Simulation summary

am-InGaZnO₄, O atom (bonded to 2 In and 2 Zn; 3.42 Å from the defect) at an O vacancy (charge 0; the missing O was bonded to 2 In and 1 Ga; nearest metals Ga at 1.7 Å, In at 1.9 Å, In at 2.7 Å, In at 3.5 Å and In at 3.6 Å) / HSE06 on r2SCAN geometries (remark: such values missed their lab check; a learned potential made the glass) / ¹⁷O quadrupole coupling C_Q (eQV_zz/h): -3.56 MHz